Relaxed structures from a DFT study of V on Si's site at the Si core of the Lomer edge dislocation in SiC (F-43m)

They can include metastable forms and reference structures, such as a clean host or a free molecule. Learned potentials proposed many of the starting structures, and made any amorphous part.

The defect in the dipole's cell (C280Si279V, charge -1, net moment 2 μB), relaxed in r2SCAN:
560
Lattice="15.3561 -15.482 -1.5404 15.3562 15.482 1.5401 0 0 12.3218" pbc="T T T"
Si 15.319 -13.819 0
C 13.917 -12.653 0
C 16.97 -12.726 0.001
Si 15.747 -9.397 0.001
Si 18.826 -9.44 0.002
Si 12.737 -9.32 0.001
Si 9.729 -9.208 0
C 14.275 -8.265 0
C 17.309 -8.302 0
C 20.417 -8.332 -0.01
C 8.188 -8.196 0
C 11.27 -8.209 0
Si 6.649 -5.163 0
Si 9.726 -5.163 0
Si 12.734 -5.072 0
Si 15.73 -4.988 0
Si 18.817 -4.945 -0.001
Si 21.965 -4.88 0
Si 25.123 -4.88 0
C 8.188 -4.181 0
C 5.178 -4.061 0
C 11.197 -4.061 0
C 14.163 -3.907 0
C 17.212 -3.857 0
C 20.337 -3.788 0
C 26.751 -3.788 0
C 23.544 -3.69 0
Si 7.036 -1.04 -0.002
Si 9.339 -1.04 -0.002
Si 4.178 -0.679 -0.003
Si 12.198 -0.679 -0.003
Si 1.13 -0.58 0.001
Si 15.246 -0.58 0.001
Si 18.352 -0.514 0
Si 28.736 -0.514 0
Si 21.549 -0.365 0
Si 25.539 -0.365 0
C 15.069 -14.906 1.541
Si 14.072 -11.564 1.541
Si 17.119 -11.629 1.54
C 18.736 -10.561 1.54
C 15.656 -10.49 1.54
C 12.675 -10.375 1.541
Si 8.188 -7.183 1.541
Si 11.272 -7.187 1.541
Si 14.286 -7.196 1.541
Si 17.323 -7.191 1.54
Si 20.429 -7.199 1.54
Si 23.544 -7.21 1.54
C 6.641 -6.178 1.541
C 9.734 -6.178 1.541
C 12.777 -6.119 1.541
C 15.785 -6.08 1.541
C 18.861 -6.068 1.54
C 21.986 -6.031 1.54
Si 8.188 -3.176 1.54
Si 5.251 -3.016 1.54
Si 11.124 -3.016 1.54
Si 14.038 -2.82 1.54
Si 17.092 -2.756 1.541
Si 20.254 -2.666 1.54
Si 26.834 -2.666 1.54
Si 23.544 -2.538 1.54
C 6.773 -2.052 1.539
C 9.602 -2.052 1.539
C 3.929 -1.76 1.54
C 12.446 -1.76 1.54
C 15.462 -1.669 1.541
C 18.557 -1.61 1.54
C 28.531 -1.61 1.54
C 21.77 -1.479 1.54
C 25.318 -1.479 1.54
Si 6.256 1.421 1.533
Si 10.12 1.42 1.533
Si 3.059 1.601 1.542
Si 13.316 1.601 1.542
Si 16.413 1.663 1.541
Si 19.437 1.758 1.54
Si 27.651 1.758 1.54
Si 22.255 2.084 1.54
Si 24.833 2.084 1.54
C 8.187 2.271 1.467
C 4.788 2.651 1.543
C 11.587 2.651 1.543
C 14.761 2.756 1.541
C 17.815 2.829 1.541
C 20.701 3.047 1.54
C 26.387 3.047 1.54
C 23.544 3.321 1.54
Si 12.906 6.042 1.543
Si 15.985 6.085 1.541
Si 18.994 6.162 1.541
Si 22.002 6.274 1.541
C 8.188 7.116 1.542
C 11.314 7.15 1.53
C 14.423 7.18 1.54
C 17.457 7.217 1.54
C 20.461 7.273 1.541
Si 18.997 10.41 1.54
Si 12.915 10.536 1.54
Si 16.002 10.494 1.54
C 14.52 11.625 1.54
C 17.568 11.575 1.54
Si 6.605 5.953 1.556
Si 9.77 5.953 1.556
Si 15.319 -13.819 3.081
C 13.917 -12.653 3.081
C 16.97 -12.726 3.08
Si 15.746 -9.397 3.08
Si 18.826 -9.44 3.078
Si 12.737 -9.32 3.08
Si 9.729 -9.208 3.081
C 14.274 -8.264 3.081
C 17.308 -8.301 3.081
C 20.417 -8.332 3.091
C 8.188 -8.196 3.081
C 11.27 -8.209 3.081
Si 6.649 -5.162 3.081
Si 9.726 -5.162 3.081
Si 12.734 -5.071 3.081
Si 15.729 -4.987 3.081
Si 18.817 -4.945 3.082
Si 21.965 -4.88 3.081
Si 25.123 -4.88 3.081
C 8.188 -4.179 3.081
C 5.179 -4.06 3.081
C 11.196 -4.059 3.081
C 14.163 -3.906 3.081
C 17.211 -3.857 3.081
C 20.337 -3.788 3.081
C 26.751 -3.788 3.081
C 23.544 -3.69 3.081
Si 7.038 -1.041 3.081
Si 9.336 -1.041 3.081
Si 4.184 -0.675 3.081
Si 12.191 -0.675 3.081
Si 1.132 -0.58 3.081
Si 15.244 -0.58 3.081
Si 18.351 -0.514 3.081
Si 28.737 -0.514 3.081
Si 21.549 -0.365 3.081
Si 25.54 -0.365 3.081
C 5.893 0.366 3.081
C 10.482 0.366 3.081
C 2.802 0.514 3.081
C 13.574 0.515 3.081
C 16.662 0.576 3.081
C 19.759 0.673 3.081
C 27.329 0.673 3.081
C 22.725 1.068 3.081
C 24.363 1.068 3.081
V 8.189 3.526 3.081
Si 4.909 3.781 3.081
Si 11.466 3.781 3.081
Si 14.612 3.853 3.081
Si 17.659 3.918 3.081
Si 20.61 4.099 3.081
Si 26.478 4.099 3.081
Si 23.544 4.286 3.081
C 6.495 4.862 3.081
C 9.881 4.862 3.081
C 12.996 4.921 3.081
C 16.075 4.992 3.081
C 19.057 5.107 3.081
C 22.014 5.268 3.081
C 25.074 5.268 3.081
Si 11.302 8.283 3.081
Si 14.409 8.291 3.081
Si 17.445 8.286 3.081
Si 20.459 8.295 3.081
C 12.871 9.414 3.081
C 15.946 9.401 3.081
C 18.955 9.363 3.081
C 9.745 9.451 3.081
Si 14.64 12.726 3.081
Si 17.693 12.662 3.081
C 16.269 13.813 3.081
C 15.068 -14.906 4.621
Si 14.076 -11.565 4.62
Si 17.127 -11.632 4.619
C 18.761 -10.561 4.619
C 15.665 -10.49 4.62
C 12.678 -10.375 4.621
Si 8.188 -7.183 4.621
Si 11.273 -7.187 4.621
Si 14.287 -7.196 4.621
Si 17.324 -7.191 4.621
Si 20.428 -7.197 4.622
Si 23.544 -7.211 4.616
C 6.641 -6.178 4.621
C 9.735 -6.178 4.621
C 12.777 -6.119 4.621
C 15.786 -6.081 4.621
C 18.861 -6.067 4.625
C 21.987 -6.032 4.622
Si 8.188 -3.176 4.622
Si 5.251 -3.016 4.622
Si 11.124 -3.016 4.622
Si 14.038 -2.82 4.621
Si 17.092 -2.756 4.621
Si 20.254 -2.666 4.621
Si 26.834 -2.666 4.621
Si 23.544 -2.538 4.621
C 6.773 -2.052 4.623
C 9.602 -2.052 4.623
C 3.929 -1.76 4.622
C 12.446 -1.76 4.622
C 15.462 -1.669 4.621
C 18.557 -1.61 4.621
C 28.531 -1.61 4.621
C 21.77 -1.479 4.621
C 25.318 -1.479 4.621
Si 6.255 1.421 4.629
Si 10.12 1.42 4.629
Si 3.059 1.601 4.62
Si 13.316 1.601 4.62
Si 16.413 1.663 4.621
Si 19.437 1.758 4.621
Si 27.651 1.758 4.621
Si 22.255 2.085 4.621
Si 24.833 2.084 4.621
C 4.788 2.651 4.619
C 11.587 2.651 4.619
C 14.761 2.756 4.62
C 17.815 2.829 4.621
C 20.701 3.047 4.621
C 26.387 3.047 4.621
C 23.544 3.321 4.621
Si 6.605 5.953 4.605
Si 9.77 5.953 4.605
Si 12.906 6.042 4.619
Si 15.985 6.085 4.62
Si 18.994 6.162 4.621
Si 22.002 6.274 4.621
C 8.188 7.116 4.619
C 11.314 7.15 4.632
C 14.423 7.18 4.621
C 17.457 7.217 4.621
C 20.461 7.273 4.621
Si 18.997 10.411 4.621
Si 12.915 10.537 4.622
Si 16.002 10.495 4.621
C 14.52 11.625 4.621
C 17.568 11.576 4.621
C 8.187 2.271 4.695
Si 8.187 3.552 6.149
Si 15.317 -13.819 6.161
C 13.917 -12.653 6.161
C 16.97 -12.725 6.161
Si 15.75 -9.397 6.161
Si 18.831 -9.444 6.159
Si 12.739 -9.32 6.161
Si 9.73 -9.208 6.161
C 20.432 -8.352 6.161
C 14.277 -8.265 6.161
C 17.314 -8.304 6.161
C 8.188 -8.197 6.161
C 11.271 -8.209 6.161
Si 6.649 -5.163 6.162
Si 9.726 -5.163 6.161
Si 12.735 -5.072 6.161
Si 15.73 -4.988 6.161
Si 18.817 -4.945 6.163
Si 21.966 -4.88 6.161
Si 25.122 -4.88 6.161
C 8.188 -4.181 6.162
C 5.178 -4.061 6.162
C 11.197 -4.061 6.162
C 14.164 -3.907 6.161
C 17.212 -3.857 6.162
C 20.338 -3.788 6.162
C 26.75 -3.789 6.162
C 23.544 -3.69 6.162
Si 7.036 -1.04 6.163
Si 9.339 -1.04 6.163
Si 4.178 -0.679 6.165
Si 12.198 -0.679 6.165
Si 1.13 -0.58 6.161
Si 15.246 -0.58 6.161
Si 18.352 -0.514 6.161
Si 28.736 -0.514 6.161
Si 21.549 -0.364 6.161
Si 25.539 -0.365 6.161
C 5.88 0.361 6.168
C 10.495 0.361 6.168
C 2.798 0.514 6.161
C 13.577 0.514 6.161
C 16.663 0.577 6.161
C 19.76 0.673 6.161
C 27.328 0.673 6.161
C 22.725 1.068 6.161
C 24.363 1.068 6.161
Si 4.913 3.758 6.154
Si 11.462 3.758 6.154
Si 14.604 3.85 6.159
Si 17.656 3.917 6.161
Si 20.608 4.099 6.161
Si 26.479 4.099 6.161
Si 23.544 4.286 6.161
C 6.596 4.779 6.154
C 9.779 4.779 6.154
C 12.97 4.921 6.16
C 16.066 4.992 6.161
C 19.054 5.107 6.161
C 22.013 5.268 6.161
C 25.074 5.268 6.161
Si 11.303 8.285 6.163
Si 14.407 8.291 6.161
Si 17.445 8.286 6.161
Si 20.459 8.295 6.161
C 12.87 9.415 6.165
C 15.946 9.401 6.162
C 18.954 9.363 6.161
C 9.744 9.45 6.162
Si 14.639 12.726 6.162
Si 17.693 12.662 6.161
C 16.269 13.813 6.161
C 15.069 -14.905 7.701
Si 14.076 -11.564 7.701
Si 17.127 -11.632 7.701
C 18.761 -10.561 7.701
C 15.666 -10.49 7.701
C 12.678 -10.375 7.701
Si 8.188 -7.184 7.701
Si 11.273 -7.188 7.701
Si 14.288 -7.197 7.701
Si 17.327 -7.193 7.701
Si 20.436 -7.206 7.701
Si 23.544 -7.212 7.701
C 6.64 -6.179 7.701
C 9.735 -6.179 7.701
C 12.778 -6.12 7.701
C 15.788 -6.083 7.701
C 18.867 -6.073 7.701
C 21.988 -6.035 7.701
Si 8.188 -3.178 7.702
Si 5.25 -3.018 7.702
Si 11.125 -3.018 7.702
Si 14.04 -2.822 7.702
Si 17.092 -2.755 7.701
Si 20.254 -2.665 7.701
Si 26.834 -2.666 7.701
Si 23.544 -2.537 7.701
C 6.772 -2.054 7.703
C 9.603 -2.054 7.703
C 3.927 -1.763 7.703
C 12.448 -1.763 7.703
C 15.463 -1.669 7.701
C 18.557 -1.61 7.701
C 28.53 -1.61 7.701
C 21.77 -1.478 7.701
C 25.318 -1.479 7.701
Si 6.232 1.429 7.7
Si 10.143 1.429 7.701
Si 3.051 1.598 7.7
Si 13.324 1.598 7.7
Si 16.414 1.663 7.701
Si 19.437 1.758 7.701
Si 27.651 1.758 7.701
Si 22.255 2.085 7.701
Si 24.833 2.085 7.701
C 8.188 2.407 7.712
C 4.78 2.654 7.701
C 11.595 2.654 7.701
C 14.761 2.757 7.701
C 17.814 2.829 7.701
C 20.701 3.047 7.701
C 26.387 3.047 7.701
C 23.544 3.321 7.701
Si 6.624 5.939 7.695
Si 9.751 5.939 7.695
Si 12.9 6.038 7.7
Si 15.982 6.084 7.701
Si 18.992 6.162 7.701
Si 22.002 6.274 7.701
C 8.188 7.11 7.7
C 11.299 7.13 7.701
C 14.417 7.177 7.701
C 17.454 7.217 7.701
C 20.46 7.273 7.701
Si 18.997 10.41 7.702
Si 12.914 10.537 7.703
Si 16.001 10.494 7.702
C 14.519 11.625 7.703
C 17.567 11.575 7.702
Si 15.317 -13.819 9.242
C 13.917 -12.653 9.242
C 16.97 -12.725 9.242
Si 15.75 -9.397 9.242
Si 18.831 -9.444 9.243
Si 12.739 -9.32 9.242
Si 9.73 -9.208 9.242
C 20.432 -8.352 9.242
C 14.277 -8.265 9.242
C 17.314 -8.304 9.242
C 8.188 -8.197 9.242
C 11.271 -8.209 9.242
Si 6.649 -5.164 9.242
Si 9.727 -5.163 9.242
Si 12.735 -5.073 9.241
Si 15.731 -4.989 9.241
Si 18.818 -4.945 9.24
Si 21.966 -4.88 9.242
Si 25.122 -4.88 9.242
C 8.188 -4.182 9.242
C 5.178 -4.062 9.242
C 11.197 -4.062 9.241
C 14.165 -3.908 9.241
C 17.212 -3.857 9.24
C 20.338 -3.788 9.241
C 26.75 -3.789 9.241
C 23.544 -3.691 9.241
Si 7.037 -1.042 9.242
Si 9.338 -1.042 9.242
Si 4.177 -0.68 9.242
Si 12.198 -0.68 9.242
Si 1.129 -0.581 9.242
Si 15.247 -0.581 9.242
Si 18.352 -0.514 9.242
Si 28.736 -0.514 9.241
Si 21.549 -0.365 9.242
Si 25.539 -0.365 9.242
C 5.893 0.371 9.242
C 10.482 0.371 9.242
C 2.799 0.514 9.242
C 13.576 0.514 9.242
C 16.663 0.577 9.242
C 19.76 0.673 9.242
C 27.328 0.673 9.242
C 22.725 1.068 9.242
C 24.363 1.068 9.242
Si 8.188 3.575 9.242
Si 4.91 3.759 9.242
Si 11.465 3.759 9.242
Si 14.605 3.85 9.242
Si 17.655 3.918 9.242
Si 20.608 4.099 9.242
Si 26.48 4.099 9.242
Si 23.544 4.287 9.242
C 6.596 4.783 9.242
C 9.779 4.783 9.242
C 12.97 4.921 9.242
C 16.066 4.992 9.242
C 19.053 5.107 9.241
C 22.013 5.268 9.242
C 25.074 5.268 9.241
Si 11.295 8.276 9.242
Si 14.405 8.289 9.242
Si 17.443 8.285 9.242
Si 20.458 8.294 9.242
C 9.743 9.447 9.242
C 12.865 9.409 9.242
C 15.943 9.399 9.241
C 18.953 9.362 9.241
Si 14.639 12.727 9.242
Si 17.691 12.66 9.242
C 16.269 13.813 9.242
C 15.068 -14.906 10.782
Si 14.076 -11.565 10.782
Si 17.127 -11.632 10.784
C 18.761 -10.561 10.783
C 15.665 -10.49 10.782
C 12.678 -10.375 10.782
Si 8.188 -7.184 10.782
Si 11.273 -7.188 10.782
Si 14.287 -7.196 10.782
Si 17.324 -7.191 10.782
Si 20.429 -7.197 10.78
Si 23.544 -7.211 10.787
C 6.641 -6.179 10.782
C 9.735 -6.179 10.782
C 12.778 -6.119 10.782
C 15.786 -6.081 10.781
C 18.861 -6.067 10.778
C 21.987 -6.032 10.781
Si 8.188 -3.178 10.781
Si 5.25 -3.018 10.781
Si 11.125 -3.018 10.781
Si 14.04 -2.822 10.781
Si 17.093 -2.756 10.781
Si 20.254 -2.666 10.781
Si 26.834 -2.666 10.781
Si 23.544 -2.538 10.782
C 6.772 -2.054 10.781
C 9.603 -2.054 10.781
C 3.927 -1.763 10.78
C 12.448 -1.763 10.78
C 15.463 -1.669 10.782
C 18.557 -1.61 10.782
C 28.531 -1.61 10.781
C 21.77 -1.479 10.782
C 25.318 -1.479 10.782
Si 6.232 1.429 10.783
Si 10.143 1.429 10.783
Si 3.051 1.598 10.783
Si 13.324 1.598 10.783
Si 16.414 1.663 10.782
Si 19.437 1.758 10.782
Si 27.651 1.758 10.782
Si 22.255 2.085 10.782
Si 24.833 2.085 10.782
C 8.188 2.407 10.771
C 4.78 2.654 10.783
C 11.595 2.654 10.783
C 14.761 2.757 10.782
C 17.814 2.829 10.782
C 20.701 3.047 10.782
C 26.387 3.047 10.782
C 23.544 3.321 10.782
Si 6.624 5.94 10.788
Si 9.751 5.939 10.788
Si 12.9 6.038 10.784
Si 15.982 6.084 10.782
Si 18.992 6.162 10.782
Si 22.002 6.274 10.782
C 8.188 7.11 10.784
C 11.299 7.13 10.783
C 14.417 7.177 10.782
C 17.454 7.217 10.782
C 20.46 7.273 10.782
Si 18.996 10.409 10.782
Si 12.914 10.536 10.781
Si 16 10.493 10.781
C 14.519 11.625 10.781
C 17.566 11.574 10.782
C 5.88 0.361 12.315
C 10.495 0.361 12.315
C 2.798 0.514 12.323
C 13.577 0.514 12.323
C 16.663 0.576 12.322
C 19.76 0.673 12.322
C 27.328 0.673 12.322
C 22.725 1.068 12.322
C 24.363 1.068 12.322
Si 8.187 3.553 12.334
Si 4.913 3.758 12.329
Si 11.462 3.758 12.329
Si 14.604 3.85 12.324
Si 17.655 3.917 12.323
Si 20.608 4.099 12.322
Si 26.479 4.099 12.322
Si 23.544 4.286 12.322
C 6.596 4.78 12.329
C 9.779 4.779 12.329
C 12.97 4.921 12.324
C 16.066 4.992 12.323
C 19.054 5.107 12.322
C 22.013 5.268 12.322
C 25.074 5.268 12.322
Si 11.303 8.285 12.321
Si 14.407 8.291 12.322
Si 17.444 8.286 12.322
Si 20.458 8.294 12.322
C 12.87 9.415 12.318
C 15.945 9.401 12.322
C 18.954 9.363 12.322
C 9.744 9.45 12.321
Si 14.639 12.726 12.322
Si 17.691 12.66 12.321
C 16.268 13.813 12.322
